Computed values

SbAsF8 [P1]
functional: r²SCAN+D4
crystal density: 3.77 g/cm³